[MS2] NbWS2Se2 (space group P3m1), -0.8% biaxial strain in the (0001) plane: DOS near EF (about ±0.2 eV) = 0.446 states/eV per atom
[DFT-LDA] FeSe (space group P4/nmm), on the lattice of FeTe: DOS near EF (about ±0.2 eV) = 0.683 states/eV per atom, mean Fermi speed = 2.672 10⁵ m/s
[WC] fcc Cu: DOS near EF (about ±0.2 eV) = 0.298 states/eV per atom, mean Fermi speed = 10.90 10⁵ m/s
[SCAN] YbScSi2 (space group Amm2, no. 38), +1.5% biaxial strain in the (100) plane, other dimensions held: DOS near EF (about ±0.2 eV) = 0.541 states/eV per atom, mean Fermi speed = 3.640 10⁵ m/s
[DFT-LDA] PtNiSi2 (space group P4mm, no. 99), +3% uniaxial strain along [100]: DOS near EF (about ±0.2 eV) = 0.274 states/eV per atom, mean Fermi speed = 5.454 10⁵ m/s
[LAK] MgCNi3 (space group Pm-3m, no. 221), +1.6% uniaxial strain along [001], other dimensions held: DOS near EF (about ±0.2 eV) = 0.880 states/eV per atom
[DFT (PBEsol)] Sn3Ge5 (space group Pm), +1% biaxial strain in the (001) plane, other dimensions held: DOS near EF (about ±0.2 eV) = 0.125 states/eV per atom, ΔE vs. the undeformed cell = 1.870 meV atom⁻¹, mean in-plane stress σ∥ (positive = tensile) = 1.219 GPa
[DFT (PBEsol)] rutile MoO2 (space group P42/mnm), started as P21/c (remark: doubtful): DOS near EF (about ±0.2 eV) = 0.566 states/eV per atom, spin polarization near the Fermi level = 29.20 %
[DFT-LDA] NiMo (space group P4/mmm, no. 123): DOS near EF (about ±0.2 eV) = 1.086 states/eV per atom, mean Fermi speed = 3.958 10⁵ m/s
[WC] TiMo (space group Cmmm): DOS near EF (about ±0.2 eV) = 1.144 states/eV per atom, mean Fermi speed = 4.633 10⁵ m/s
[DFT-LDA] WVO4 (space group Cmmm, no. 65): DOS near EF (about ±0.2 eV) = 0.651 states/eV per atom, spin polarization near the Fermi level = 18.29 %, largest atomic spin magnetic moment = 1.067 μ_B
[vdW-DF-cx] TaMoAs2I2 (space group Cm) (remark: doubtful): DOS near EF (about ±0.2 eV) = 0.376 states/eV per atom